DFT results

Ni4 Pb4 Y3 (Immm), cell parameters taken from Y₃Ni₄Ge₄; PBEsol; electronic DOS in a window of about ±0.4 eV centered on the Fermi energy 0.526 states/eV per atom
Mg8Cu5AuGe2 (C2/m), at 8 GPa; r2SCAN; electronic DOS in a window of about ±0.4 eV centered on the Fermi energy 0.253 states/eV per atom